Simulation summary

PdCa6Sb2 (space group P-62m) / LAK / electronic density of states near the Fermi level (within about 0.4 eV): 0.536 states/eV per atom
Au3HgPt4Zr (space group Fmm2) / r2SCAN / electronic density of states near the Fermi level (within about 0.4 eV): 0.357 states/eV per atom
Pd3Co4 (space group P3m1), Ir_Co (site 2 of 8), 12.5% Ir doping / PBEsol / electronic density of states near the Fermi level (within about 0.4 eV): 1.121 states/eV per atom / DOS spin polarization near E_F: -52.72 % / total magnetization of the cell: 15.18 μB / maximum site-projected spin moment: 1.987 μB
Ga2CuV (space group P4/mmm), neutral vanadium-on-Cu antisite, supercell size: 32 atoms / AM05 / electronic density of states near the Fermi level (within about 0.4 eV): 0.516 states/eV per atom
MoTiBa2O6 (space group I4/mmm), S_O, 1/18 substitution / optB88-vdW / electronic density of states near the Fermi level (within about 0.4 eV): 0.358 states/eV per atom
PtNb (space group P4/mmm), neutral v_Pt, supercell size: 32 atoms / PBEsol / electronic density of states near the Fermi level (within about 0.4 eV): 0.670 states/eV per atom
In3Co2Zr3 (space group P31m), neutral N_i, supercell size: 24 atoms / HSE12s / electronic density of states near the Fermi level (within about 0.4 eV): 0.278 states/eV per atom
ZrTa5Al2C4 (space group P-3m1), Nb substituting for Ta (site 3 of 3), 1 in 20 / HISS / electronic density of states near the Fermi level (within about 0.4 eV): 0.194 states/eV per atom
HfAuCu4 (space group F-43m), Sc substituting for Hf, 1 in 4 / HSE06 / electronic density of states near the Fermi level (within about 0.4 eV): 0.339 states/eV per atom
Ta2VW3 (space group P4/mmm), neutral O interstitial, 24-atom cell / HISS / electronic density of states near the Fermi level (within about 0.4 eV): 0.478 states/eV per atom
Pb3CoZr5 (space group P63/mcm), Cu_Co, 1/4 substitution / PBEsol / electronic density of states near the Fermi level (within about 0.4 eV): 0.868 states/eV per atom
L12 Cu3Pd (space group Pm-3m), Au_Pd, 1/8 substitution / HSEsol / electronic density of states near the Fermi level (within about 0.4 eV): 0.212 states/eV per atom
Ta4CN (space group C2/m), neutral H_i, supercell size: 36 atoms / SG4 / electronic density of states near the Fermi level (within about 0.4 eV): 0.366 states/eV per atom
CuHf5Sb3 (space group P63/mcm) / vdW-DF-cx / electronic density of states near the Fermi level (within about 0.4 eV): 0.565 states/eV per atom
ordered TiMoS3.5Te0.5 (space group P3m1), Bi_Ti (3-fold site), 1/8 substitution / OFR2 / electronic density of states near the Fermi level (within about 0.4 eV): 0.321 states/eV per atom / DOS spin polarization near E_F: 6.44 % / maximum site-projected spin moment: 0.282 μB
Zn2IrY8 (space group P-1), neutral Ir_i, supercell size: 33 atoms / PBEsol / electronic density of states near the Fermi level (within about 0.4 eV): 0.887 states/eV per atom
Ga2S2Te (space group C2/m) / HSE06+D3(BJ) / electronic density of states near the Fermi level (within about 0.4 eV): 0.189 states/eV per atom
AlGa2CuSr (space group I-4m2) / HSE06 / electronic density of states near the Fermi level (within about 0.4 eV): 0.301 states/eV per atom
YZr3Al8 (space group P3m1) / TM / electronic density of states near the Fermi level (within about 0.4 eV): 0.416 states/eV per atom
CrTi3N4 (space group Cmmm) / PBEsol / electronic density of states near the Fermi level (within about 0.4 eV): 0.491 states/eV per atom / DOS spin polarization near E_F: -2.23 % / maximum site-projected spin moment: 1.613 μB
Ga3NiPt4La2 (space group P-4m2), neutral v_Ga (5-fold site), supercell size: 30 atoms / HSE06 / electronic density of states near the Fermi level (within about 0.4 eV): 0.450 states/eV per atom
ordered ScP0.5As0.5 (space group R-3m) / PBEsol / electronic density of states near the Fermi level (within about 0.4 eV): 0.159 states/eV per atom
Heusler GaNi2Sc, neutral v_Sc, supercell size: 32 atoms / optPBE-vdW / electronic density of states near the Fermi level (within about 0.4 eV): 0.743 states/eV per atom
Sn3CuAu4 (space group P-6m2) / HSE06 / electronic density of states near the Fermi level (within about 0.4 eV): 0.337 states/eV per atom
InZnLa (space group P31m), Cd_Zn (next to 3 In and 6 La), 1/9 substitution / HSEsol / electronic density of states near the Fermi level (within about 0.4 eV): 0.513 states/eV per atom
Sn2Si6C7Ge (space group Cm), neutral Sn_Si (site 4 of 6), supercell size: 32 atoms / HSE06 / electronic density of states near the Fermi level (within about 0.4 eV): 0.038 states/eV per atom
Al4CuRuW2 (space group Pmm2) / AM05 / electronic density of states near the Fermi level (within about 0.4 eV): 0.539 states/eV per atom
In4PdSr (space group P21/m), Ni_Pd, 1/4 substitution / r2SCAN+rVV10 / electronic density of states near the Fermi level (within about 0.4 eV): 0.368 states/eV per atom
NbTiHfTe6 (space group Cm) / HSE06+D3(BJ) / electronic density of states near the Fermi level (within about 0.4 eV): 0.398 states/eV per atom / ΔE_mix vs. C2/m Hf2NbTe6 and C2/m Ti2NbTe6: 5.400 meV/atom
Y2Pt3PdGa4 (space group P-4m2) / vdW-DF2 / electronic density of states near the Fermi level (within about 0.4 eV): 0.567 states/eV per atom
Ni3Mo (space group P63/mmc), Co_Mo, 1/6 substitution / AM05 / electronic density of states near the Fermi level (within about 0.4 eV): 1.031 states/eV per atom / DOS spin polarization near E_F: -14.12 % / total magnetization of the cell: 2.709 μB / maximum site-projected spin moment: 1.746 μB
Ag2AuCa4 (space group R-3m), neutral v_Ag, supercell size: 28 atoms / r2SCAN+SOC / electronic density of states near the Fermi level (within about 0.4 eV): 0.646 states/eV per atom